DFT results

When K2CaZr(C2O4)4·8H2O in I-4 is calculated with r2SCAN and r2SCAN+rVV10, the highest polar longitudinal optical phonon frequency is 3665 cm-1.

We ran HSE06 with spin–orbit coupling on electrons in TaPtGa in F-43m and found that its largest ratio of power factor to scattering time at 600 K with a thermopower of at least 100 μV/K in magnitude is 20 ×10¹⁰ W/(m K² s).

When 6H hexagonal perovskite Ba$_{3}$SrTa$_{2}$O$_{9}$ is calculated with r2SCAN, the percent change in lattice parameter a per 1% change in volume is 0.21 and the Δc/c (%) per 1% ΔV/V is 0.58.

When GaPSe2S2 in P1 is calculated with r2SCAN+rVV10, the lattice vibrational free energy at 50 K is 41 meV atom⁻¹, the lattice vibrational free energy at 100 K is 38 meV atom⁻¹, the lattice vibrational free energy at 200 K is 20 meV atom⁻¹, the lattice vibrational free energy at 298 K is -7 meV atom⁻¹, the lattice vibrational free energy at 600 K is -131 meV atom⁻¹ and the lattice vibrational free energy at 1000 K is -353 meV atom⁻¹.

We ran HSE06 with spin–orbit coupling on CB electrons in Rh$_{2}$MoO$_{6}$ in P4$_{2}$/mnm and found that its thermoelectric power (TEP) at 600 K with doping of 1e+18 per cubic centimetre is -450 μV K⁻¹, its thermoelectric power (TEP) at 600 K with doping of 1e+19 per cubic centimetre is -356 μV K⁻¹, its thermoelectric power (TEP) at 600 K with doping of 1e+20 per cubic centimetre is -176 μV K⁻¹ and its thermoelectric power (TEP) at 600 K with doping of 1e+21 per cubic centimetre is -99 μV K⁻¹.

When holes in Ca$_{4}$LuO(BO$_{3}$)$_{3}$ (LuCOB) in Cm is calculated with r2SCAN with spin–orbit coupling (remark: The holes are so heavy that they may hop rather than move in bands, which the calculation assumes), the (S²σ/τ)_max at T = 300 K is 7.6 ×10¹⁰ W/(m K² s), the (S²σ/τ)_max at T = 600 K is 7.5 ×10¹⁰ W/(m K² s) and the (S²σ/τ)_max at T = 900 K is 7.4 ×10¹⁰ W/(m K² s).

We ran r2SCAN+rVV10 on AgAlTe$_{2}$ (silver aluminum ditelluride) in I$\bar{4}$2d and found that its rms atomic displacement of silver per Cartesian direction at 0 K is 0.053 Å, its rms atomic displacement of aluminum per Cartesian direction at 0 K is 0.055 Å and its rms atomic displacement of tellurium per Cartesian direction at 0 K is 0.042 Å.

When CuRuF6 in P-1 (at 600 K) is calculated with r2SCAN, the median speed of heat-carrying phonons along the lowest-κ direction is 1.4 km/s and the median lifetime of heat-carrying phonons along the direction of lowest thermal conductivity is 2.7 ps.